Computed values

We ran r²SCAN-D4//ωB97X-D3(BJ) on the gas-phase dissociative ionization e⁻ + MnCl(CO)5 → Mn(CO)5 + Cl⁺ + 2 e⁻ (remark: not checked against measurements; the double hybrid and the other functionals disagree) and found that its Eth (thermochemical, 0 K) is 16.08 eV.
We ran scalar-relativistic MP2 on the Kr + Rh system (two neutral atoms in free space) (lowest state identified, atoms colliding head-on, vs. initial relative kinetic energy) (remark: not checked against measurements) and found that its apsis of the collision at 1000 eV is 0.652 angstrom and its apsis of the collision at 3000 eV is 0.4656 angstrom.